With r²SCAN, we obtain for orthorhombic Y3RhPt2ZnSn2 (space group Amm2, #38) an EFG tensor eigenvalue V_zz for Pt of 40.3 ×10²¹ V/m², an electric field gradient asymmetry η at the platinum nucleus of 0.12 and an electric field gradient asymmetry η at the zinc nucleus of 0.02.

With r2SCAN+rVV10, we obtain for monoclinic TiIrSe4 (space group C2/m, #12) an EFG tensor eigenvalue V_zz for Ir of 14.6 ×10²¹ V/m² and an electric field gradient asymmetry η at the iridium nucleus of 0.08.

With r2SCAN+rVV10, we obtain for monoclinic Ba2PtBi2 (space group C2/m, #12) an EFG tensor eigenvalue V_zz for Pt of 8.37 ×10²¹ V/m² and an electric field gradient asymmetry η at the platinum nucleus of 0.70.

With r2SCAN+rVV10, we obtain for LaAuTe (space group P4/nmm) an EFG tensor eigenvalue V_zz for Au of 20.1 ×10²¹ V/m² and an electric field gradient asymmetry η at the gold nucleus of 0.00.

With r2SCAN+rVV10, we obtain for LiAuIn2Te4 (space group I-42m) an EFG tensor eigenvalue V_zz for Au of -2.51 ×10²¹ V/m² and an electric field gradient asymmetry η at the gold nucleus of 0.00.

Calculations on rhombohedral Sr2CaPt7B2 (space group R-3m, #166) with r²SCAN yield an EFG tensor eigenvalue V_zz for B of -0.21 ×10²¹ V/m², an abs(C_Q) for B of 0.208 MHz and a highest ν_NQR(B) of 0.104 MHz.

With r²SCAN, we obtain for tetragonal FePd3Pt4 (space group I4/mmm, #139) an EFG tensor eigenvalue V_zz for Pt of -2.19 ×10²¹ V/m² and an electric field gradient asymmetry η at the platinum nucleus of 0.91.

With r2SCAN+rVV10, we obtain for triclinic KOsH2Br8 (space group P-1, #2) an EFG tensor eigenvalue V_zz for Os of 5.56 ×10²¹ V/m² and an electric field gradient asymmetry η at the osmium nucleus of 0.33.

With r²SCAN, we obtain for Y2CuAu (space group P21/m) an EFG tensor eigenvalue V_zz for Au of 20.9 ×10²¹ V/m² and an electric field gradient asymmetry η at the gold nucleus of 0.66.

Calculations on HgI2 (space group I41/amd) with r2SCAN+rVV10 yield an EFG tensor eigenvalue V_zz for Hg of 4.72 ×10²¹ V/m², an electric field gradient asymmetry η at the mercury nucleus of 0.33, an abs(C_Q) for Hg of 44.2 MHz and a highest ν_NQR(Hg) of 22.5 MHz.

Calculations on Mn3RhPt4 (space group Cmmm) with r²SCAN yield an EFG tensor eigenvalue V_zz for Rh of -0.60 ×10²¹ V/m².

Calculations on tetragonal RhIr6Pt (space group P4/mmm, #123) with r²SCAN yield an EFG tensor eigenvalue V_zz for Pt of 0.70 ×10²¹ V/m² and an electric field gradient asymmetry η at the platinum nucleus of 0.00.

Calculations on hexagonal SrIrAl9 (space group P6_3/mmc, #194) with r²SCAN yield an EFG tensor eigenvalue V_zz for Ir of -4.70 ×10²¹ V/m² and an electric field gradient asymmetry η at the iridium nucleus of 0.00.

Calculations on tetragonal CrPd3Pt4 (space group I4/mmm, #139) with r²SCAN yield an EFG tensor eigenvalue V_zz for Pt of -2.80 ×10²¹ V/m² and an electric field gradient asymmetry η at the platinum nucleus of 0.06.

Calculations on orthorhombic Pd3Au4Zn2 (space group Immm, #71) with r²SCAN yield an EFG tensor eigenvalue V_zz for Au of -5.59 ×10²¹ V/m², an electric field gradient asymmetry η at the gold nucleus of 0.76, an abs(C_Q) for Au of 73.9 MHz and a highest ν_NQR(Au) of 40.4 MHz.

With r²SCAN, we obtain for orthorhombic Ti3NiIr2GaAl2 (space group Amm2, #38) an EFG tensor eigenvalue V_zz for Ir of 26.5 ×10²¹ V/m² and an electric field gradient asymmetry η at the iridium nucleus of 0.26.

Calculations on La7CoAu2 (space group C2/c) with r²SCAN yield an EFG tensor eigenvalue V_zz for Au of 16.7 ×10²¹ V/m² and an electric field gradient asymmetry η at the gold nucleus of 0.37.

Calculations on Sc2Pt3Al (space group R-3m) with r²SCAN yield an EFG tensor eigenvalue V_zz for Pt of -16.7 ×10²¹ V/m² and an electric field gradient asymmetry η at the platinum nucleus of 0.83.

Calculations on tetragonal AcAuGa6 (space group P4/mmm, #123) with r²SCAN yield an EFG tensor eigenvalue V_zz for Au of 3.24 ×10²¹ V/m², an electric field gradient asymmetry η at the gold nucleus of 0.00, an abs(C_Q) for Au of 42.9 MHz and a highest ν_NQR(Au) of 21.4 MHz.

Calculations on hexagonal Mg2Zr3Au3 (space group P6_3/mcm, #193) with r²SCAN yield an EFG tensor eigenvalue V_zz for Au of 8.25 ×10²¹ V/m², an electric field gradient asymmetry η at the gold nucleus of 0.72, an abs(C_Q) for Au of 109 MHz and a highest ν_NQR(Au) of 59.1 MHz.

With r²SCAN, we obtain for Ba5Sr3Au2 (space group Ibam) an EFG tensor eigenvalue V_zz for Au of 0.79 ×10²¹ V/m², an electric field gradient asymmetry η at the gold nucleus of 0.57, an abs(C_Q) for Au of 10.4 MHz and a highest ν_NQR(Au) of 5.49 MHz.

With r²SCAN, we obtain for rhombohedral SrPdAu2 (space group R-3m, #166) an EFG tensor eigenvalue V_zz for Au of -23.9 ×10²¹ V/m², an electric field gradient asymmetry η at the gold nucleus of 0.74, an abs(C_Q) for Au of 317 MHz and a highest ν_NQR(Au) of 172 MHz.

Calculations on Y2Fe2RhIr2B4 (space group Fmmm) with r²SCAN yield an EFG tensor eigenvalue V_zz for Fe of -0.73 ×10²¹ V/m² and an electric field gradient asymmetry η at the iron nucleus of 0.65.

Calculations on orthorhombic Ir2SnGe (space group Pmmn, #59) with r²SCAN yield an EFG tensor eigenvalue V_zz for Ir of -25.1 ×10²¹ V/m², an electric field gradient asymmetry η at the iridium nucleus of 0.24, an abs(C_Q) for Ir of 495 MHz and a highest ν_NQR(Ir) of 250 MHz.

With r²SCAN, we obtain for Mg12Au2Ga5 (space group C2/m) an EFG tensor eigenvalue V_zz for Au of -1.67 ×10²¹ V/m², an electric field gradient asymmetry η at the gold nucleus of 0.06, an abs(C_Q) for Au of 22.1 MHz and a highest ν_NQR(Au) of 11.1 MHz.

Calculations on orthorhombic HfZrPtCu (space group Amm2, #38) with r²SCAN yield an EFG tensor eigenvalue V_zz for Pt of 31.7 ×10²¹ V/m² and an electric field gradient asymmetry η at the platinum nucleus of 0.07.

Calculations on monoclinic La8PtGa2 (space group C2/m, #12) with r²SCAN yield an EFG tensor eigenvalue V_zz for Pt of -8.60 ×10²¹ V/m² and an electric field gradient asymmetry η at the platinum nucleus of 0.85.

With r²SCAN, we obtain for orthorhombic La5Ir2Ag2 (space group Cmce, #64) an EFG tensor eigenvalue V_zz for Ir of -10.3 ×10²¹ V/m², an electric field gradient asymmetry η at the iridium nucleus of 0.20, an abs(C_Q) for Ir of 203 MHz, a highest ν_NQR(Ir) of 102 MHz and an electric field gradient asymmetry η at the silver nucleus of 0.13.

With r²SCAN, we obtain for La8Pd5Pt (space group I-4) an EFG tensor eigenvalue V_zz for Pt of -42.7 ×10²¹ V/m² and an electric field gradient asymmetry η at the platinum nucleus of 0.00.

With r²SCAN, we obtain for monoclinic Ac2HgOsO8 (space group C2/m, #12) an EFG tensor eigenvalue V_zz for Os of 7.43 ×10²¹ V/m², an electric field gradient asymmetry η at the osmium nucleus of 0.25, an abs(C_Q) for Os of 154 MHz and a highest ν_NQR(Os) of 78.0 MHz.

Calculations on orthorhombic La5Au2Si2 (space group Cmce, #64) with r²SCAN yield an EFG tensor eigenvalue V_zz for Au of 5.60 ×10²¹ V/m², an electric field gradient asymmetry η at the gold nucleus of 0.35, an abs(C_Q) for Au of 74.1 MHz and a highest ν_NQR(Au) of 37.8 MHz.

Calculations on monoclinic PdAuZn4 (space group C2/m, #12) with r²SCAN yield an EFG tensor eigenvalue V_zz for Au of 12.9 ×10²¹ V/m² and an electric field gradient asymmetry η at the gold nucleus of 0.17.